Q: What does HSE12s give for a neutral interstitial carbon atom (C_i) in LaSc2NO2 (space group P-3m1, no. 164) (calculated in a cell of 54 atoms)?
A: The electronic DOS in a window of about ±0.4 eV centered on the Fermi energy is 0.154 states/eV per atom.